DFT results

With DFT (PBEsol), we obtain for the band of the twist of SiH2 bonded to two Si (mixed with the rock of SiH3 bonded to Si; one mode per cell) at the reacting site after the step Si2H6(g) → Si2H5* + H* (at an adatom and the nearest rest atom (bare Si and bare Si)) on clean Si(111)-2×2 with adatoms (1.5 nm² cell) (remark: not checked against measurements; the product may have lower forms) an integrated IR absorption intensity per cell, polarised along the surface normal of 10 km/mol.